Computed values

Nb5AlSn2 (C2/c), Zr substituting for Nb (15-fold site), 1 in 20 | r²SCAN | mean distance between the dopant and its 15 nearest neighbours 3.162 Å | ΔV_atom/V_atom 0.949 %
φ-AgIn2, ruthenium incorporated on the indium sublattice, 1 out of 16 | r²SCAN (remark: doubtful: the cells may differ in a second way, such as a distortion that only some of them made, so their differences needn't come from the stated change) | mean distance between the dopant and its 15 nearest neighbours 3.346 Å